Calculated properties

Crystal	Space group	System	Method	Result
Cd8SSeTe6	R3m	neutral S-on-Te antisite (site 4 of 6), 48-atom cell, from the pure elements	DFT (r2SCAN)	formation energy -0.40 eV
tetragonal In5 Mg1 Ni1	P4/mmm, no. 123	neutral vacancy on the Ni sublattice (V_{Ni}), 28-atom cell	DFT (LDA)	density of states within about 0.4 eV of the Fermi level 0.432 states/eV per atom